Q: What does LDA give for a two-dimensional crystal of ordered Bi2S1.5Te1.5 (C2/m) (2-layer)?
A: The electron affinity is 5.32 eV.

Q: What does GGA-PBE give for the (010) surface of ordered Mg0.5Cd0.25Zn0.25O (Amm2) (8.0-Å-thick slab)?
A: The electron affinity is 4.76 eV.

Q: What does LAK give for the (100) surface of ordered In0.6Ga0.4As (I-4m2) (8.5-Å-thick slab)?
A: The electron affinity is 3.91 eV.

Task: estimate the GGA-PBEsol result for the (11-20) surface of CuPt-ordered GaAlAs2 (R3m) (10.1 Å film).
Answer: electron affinity 4.47 eV

Task: estimate the LDA result for the (110) surface of chalcopyrite copper gallium diselenide (8.0-Å-thick slab).
Answer: electron affinity 4.41 eV
Experimentally, CuGaSe2 (I-42d) has an electron affinity of 4 eV.

Q: What does GGA-PBE give for a slab model of the (100) surface of Al2 Cl3 Ga2 P3 (thickness ≈ 10 Å, indices referred to the ordered cell)?
A: The electron affinity is 4.17 eV.

Task: estimate the HSE06 result for a two-dimensional crystal of ordered GaTe0.5Se0.5 (R3m) (3-layer) (remark: doubtful).
Answer: electron affinity 3.55 eV

Task: estimate the GGA-PBE result for the (110) surface of rocksalt lead selenide (8.8-Å-thick slab).
Answer: electron affinity 3.56 eV
As measured, PbSe (Fm-3m) has an electron affinity of 4.2 eV.

Task: estimate the GGA-PBE result for the (110) surface of vacancy-ordered double perovskite cesium hexabromoplatinate (15.6-Å-thick slab).
Answer: electron affinity 4.95 eV

Q: What does PBE+D3(BJ) give for the (010) surface of Al1 Ga1 S3 (Cm) (5.4-Å-thick slab)?
A: The electron affinity is 4.02 eV.

Task: estimate the GGA-PBE result for a two-dimensional crystal of PtS2 (platinum disulfide) (P-3m1) (3-layer).
Answer: electron affinity 4.83 eV

Q: What does LDA give for the (010) surface of ordered Mg0.5Zn0.5O (Cm) (5.0-Å-thick slab)?
A: The electron affinity is 3.97 eV.

Task: estimate the PBE+D3 result for the (001) surface of AlPO4 (aluminum phosphate) (P2_1) (9.0-Å-thick slab).
Answer: electron affinity 4.11 eV

Task: estimate the r2SCAN+D3(BJ) result for the (11-20) surface of ilmenite magnesium metastannate (5.2-Å-thick slab).
Answer: electron affinity 4.47 eV

Q: What does GGA-PBEsol give for the (100) surface of CsSrBr3 (cesium strontium bromide) (Pnma) (16.8-Å-thick slab)?
A: The electron affinity is 2.53 eV.

Q: What does revPBE give for the (11-20) surface of AgInTe2 (silver indium telluride) (R3m) (6.6-Å-thick slab)?
A: The electron affinity is 4.28 eV.

Q: What does GGA-PBEsol give for a two-dimensional crystal of Bi2 Ge1 Te4 (biaxial strain ε_∥ = +1%) (remark: doubtful)?
A: The electron affinity is 4.99 eV.

Task: estimate the GGA-PBEsol result for the (100) surface of ZrTiO4 (I-4m2) (7.8 Å film).
Answer: electron affinity 3.85 eV

Task: estimate the HSEsol result for the (11-20) surface of Al1 N4 Y3 (R-3m) (8.3-Å-thick slab).
Answer: electron affinity 1.99 eV

Q: What does optB88-vdW give for the (100) surface of Ag2ZnSiSe4 (I-4) (9.0 Å film)?
A: The electron affinity is 4.41 eV.

Task: estimate the GGA-PBE result for the (10-11) surface of In2S3 (R-3c) (8.2 Å film).
Answer: electron affinity 5.28 eV

Q: What does GGA-PBE give for a (11-20) film of GaAlSbBi (about 9 Å thick (on the ordered crystal's own axes), with As for the outermost Bi)?
A: The electron affinity is 4.02 eV.

Task: estimate the HSE06 result for the (110) surface of zincblende aluminum phosphide (F-43m) (13.5-Å-thick slab).
Answer: electron affinity 4.38 eV

Task: estimate the GGA-PBEsol result for a (100) film of ZrO2 (about 9 Å thick, with Ti for the outermost Zr).
Answer: electron affinity 4.30 eV

Task: estimate the PBE+D3 result for the (001) surface of BeO (P42/mnm) (4.0 Å film).
Answer: electron affinity 1.90 eV
In the lab, BeO (P63mc) shows an electron affinity of 1.5 eV.

Q: What does PBE0@PBE give for the (11-20) surface of ordered Ba0.5Ca0.5F2 (R-3m) (4.1-Å-thick slab)?
A: The electron affinity is 0.59 eV.

Task: estimate the r2SCAN+rVV10 result for a two-dimensional crystal of ordered GeSb2Se1.5Te2.5 (Cm) (1-layer-thick film) (remark: doubtful).
Answer: electron affinity 5.15 eV

Task: estimate the HSE06@PBE result for the (001) surface of α-cristobalite SiO2 (P41212) (8.8 Å film).
Answer: electron affinity 3.92 eV
When SiO2 (amorphous) is measured, the electron affinity is 0.9 eV (298 K).

Q: What does HSEsol give for a sheet of W4S3O5 (Cm) (1 layer) (remark: doubtful)?
A: The electron affinity is 3.78 eV.

Task: estimate the GGA-PBEsol result for the (11-20) surface of ordered InP0.2As0.2Sb0.6 (R3m) (4.5-Å-thick slab).
Answer: electron affinity 3.71 eV

Task: estimate the HSE06@PBE result for the (100) surface of orthorhombic zinc germanium nitride (5.4-Å-thick slab).
Answer: electron affinity 3.92 eV

Q: What does GGA-PBE give for the (010) surface of Cu2InAlO4 (C2/m) (7.7 Å film)?
A: The electron affinity is 4.42 eV.